[HSE06] ZnCuScMg (F-43m): DOS within ~0.2 eV of E_F = 0.424 states/eV per atom, Fermi velocity averaged over the Fermi surface = 6.424 10⁵ m/s
[r2SCAN] PtSc, (110)-cut slab, thickness of about 14 Å, with substitution of the outermost Pt by Ni: DOS within ~0.2 eV of E_F = 0.596 states/eV per atom
[PBEsol] GaAg3Sr (100) (I4mm), 4.7 Å slab: DOS within ~0.2 eV of E_F = 0.509 states/eV per atom
[PBEsol] Pd3Hf (0001) (R-3m), 4.6 Å slab: DOS within ~0.2 eV of E_F = 0.576 states/eV per atom
[r2SCAN] Mo2Sb3 (C2/m), (100) surface, 17.8 Å film: DOS within ~0.2 eV of E_F = 0.420 states/eV per atom
[r2SCAN] RuTi3 (010) (Cmcm), 8.8 Å slab: DOS within ~0.2 eV of E_F = 0.970 states/eV per atom
[PBEsol] Fe3As (0001) (P63/mmc), 10.5 Å slab: DOS within ~0.2 eV of E_F = 0.961 states/eV per atom, electron spin polarization in an energy window around E_F = -25.79 %, highest spin magnetic moment among all atomic sites = 2.293 μB
[HSE06] BaRh2Si2 (P21/c), (010) surface, 13.3 Å film: DOS within ~0.2 eV of E_F = 0.278 states/eV per atom
[LDA] NbHf2C3 (P-3m1): DOS within ~0.2 eV of E_F = 0.271 states/eV per atom
[r2SCAN] NbTe2 (P63/mmc), sheet, 1 layer: DOS within ~0.2 eV of E_F = 0.738 states/eV per atom
[rVV10] InAg2Au (100) (I-4m2), 8.3 Å slab (remark: doubtful): DOS within ~0.2 eV of E_F = 0.326 states/eV per atom
[r2SCAN] CrCoB (Fmmm), (110) surface, 7.1 Å film (remark: doubtful): DOS within ~0.2 eV of E_F = 0.641 states/eV per atom, electron spin polarization in an energy window around E_F = 2.56 %
[r2SCAN] NbRh4Al5 (P4/mmm), (110) surface, 4.2 Å film (remark: doubtful: the k-mesh, or the interpolation on it, may be too coarse): DOS within ~0.2 eV of E_F = 0.430 states/eV per atom
[PBEsol] Au5Cu3 (P4/mmm), (110) surface, 10.0 Å film: DOS within ~0.2 eV of E_F = 0.280 states/eV per atom
[LDA] Y2TeS (11-20) (P63/mmc), 4.0 Å slab: DOS within ~0.2 eV of E_F = 0.781 states/eV per atom
[HSE06] NiPdCo4 (11-20) (P-6m2), 5.1 Å slab: DOS within ~0.2 eV of E_F = 0.237 states/eV per atom, highest spin magnetic moment among all atomic sites = 2.232 μB
[HSE06] AlAg3Au4 (P4/mmm): DOS within ~0.2 eV of E_F = 0.234 states/eV per atom
[r2SCAN+SOC] InTi5 (10-10) (P-62m), 17.5 Å slab: DOS within ~0.2 eV of E_F = 1.113 states/eV per atom
[HSE06] Au4Mg5Ge (P4/mmm): DOS within ~0.2 eV of E_F = 0.230 states/eV per atom
[HISS] MoTa5 (110) (P4/mmm), 6.9 Å slab: DOS within ~0.2 eV of E_F = 0.884 states/eV per atom
[r2SCAN+D3(BJ)] IrTaSi (001) (Pnma), 7.3 Å slab: DOS within ~0.2 eV of E_F = 0.574 states/eV per atom
[r2SCAN+D3(BJ)] Ta2CSb2 (R-3m), freestanding sheet, 3-layer slab: DOS within ~0.2 eV of E_F = 0.403 states/eV per atom
[PBEsol] Ir3CuZn4 (I4/mmm): DOS within ~0.2 eV of E_F = 0.387 states/eV per atom
[r2SCAN+SOC] magnesium germanide (10-10) (P-62m), 18.5 Å slab: DOS within ~0.2 eV of E_F = 0.172 states/eV per atom